First-principles data

[r²SCAN+D3(BJ)] ScHfTe4 [P2/m], sheet, 3 layers: cleavage energy Ecl = 0.42 J/m2
[r²SCAN+rVV10] CaTlI₃ [P2₁/m], two-dimensional structure, number of layers: 4: cleavage energy Ecl = 0.24 J/m2
[rVV10] NiS₆F₂ [C2/m], two-dimensional structure, number of layers: 2 (remark: not the ground state): cleavage energy Ecl = 0.46 J/m2
[vdW-DF-C09] VSnS2Se2 [P2/m], sheet, 2 layers: cleavage energy Ecl = 0.45 J/m2
[HSE06+D3] SnZrBr₆ [C2/m], two-dimensional structure, 1-layer-thick film: cleavage energy Ecl = 0.14 J/m2
[rVV10] VSnPtS₆ [Cm], two-dimensional structure, 1-layer-thick film: cleavage energy Ecl = 0.41 J/m2
[rVV10] La₂GeI₂ [R3̄m], two-dimensional structure, number of layers: 3: cleavage energy Ecl = 0.28 J/m2
[rVV10] Be₂H₃BO₅ [P1], two-dimensional structure, 1-layer-thick film: cleavage energy Ecl = 2.01 J/m2
[optB88-vdW] InAlTe3 [R3m], sheet, 1 layer: cleavage energy Ecl = 0.36 J/m2
[rev-vdW-DF2] HfZr₂NbS₈ [C2/m], two-dimensional structure, 1-layer-thick film: cleavage energy Ecl = 0.36 J/m2
[r²SCAN+rVV10] TaSnPtS6 [Cm], sheet, 2 layers: cleavage energy Ecl = 0.33 J/m2
[r²SCAN+rVV10] HfZrPtSe6 [Cm], sheet, 2 layers: cleavage energy Ecl = 0.34 J/m2
[LDA] LiScI₄ [C2/m], two-dimensional structure, 1-layer-thick film: cleavage energy Ecl = 0.19 J/m2
[rVV10] NbWS₃Se [Pm], two-dimensional structure, 1-layer-thick film: cleavage energy Ecl = 0.49 J/m2
[rVV10] tellurium trioxide (TeO₃) [C2/m], two-dimensional structure, number of layers: 2: cleavage energy Ecl = 0.32 J/m2
[r²SCAN+D3(BJ)] Sn₂S₃Te [Pmc2₁], two-dimensional structure, 1-layer-thick film: cleavage energy Ecl = 0.27 J/m2
[HSE06+D3] InGaSe2 [Imm2], sheet, 2 layers: cleavage energy Ecl = 0.19 J/m2
[rVV10] PbSnSe₂ [R3m], two-dimensional structure, number of layers: 4: cleavage energy Ecl = 1.25 J/m2
[r²SCAN+rVV10] germanium monosulfide (GeS) [P3m1], two-dimensional structure, number of layers: 3: cleavage energy Ecl = 0.34 J/m2
[PET-MAD-S 1.6+D3(BJ) (machine-learned potential)] WMoS2Se2 [P2/m], sheet, 3 layers: cleavage energy Ecl = 0.47 J/m2
[rVV10] Bi2Sb2S3Se3 [Pmc21], sheet, 2 layers: cleavage energy Ecl = 0.56 J/m2
[rVV10] ZnPSeS₂ [C2/m], two-dimensional structure, 1-layer-thick film: cleavage energy Ecl = 0.32 J/m2
[HSE06+D3] HfZr₂TiS₈ [Pm], two-dimensional structure, number of layers: 2: cleavage energy Ecl = 0.26 J/m2
[rVV10] TaPdNiTe₃ [P2₁/m], two-dimensional structure, 1-layer-thick film: cleavage energy Ecl = 0.46 J/m2